Crystal; System; Method; Remark; Reacting Si-S distance at the transition state [Å]; Reacting Si-N distance at the transition state [Å]; Reacting N-Cu distance at the transition state [Å]
bare Cu(111); "reaction [C4H9S]* + SiH3(NSi2H6) → NSi2H6* + [C4H9S]SiH3 at a full inhibitor layer of butanethiol (bound by BuSH → C4H9S* + ½ H2; 6.1 per nm²), less one molecule per cell,, 1.48 nm² cell"; r2SCAN+rVV10; "an unconfirmed saddle; other bonds change too"; 2.19; 3.01; 2.07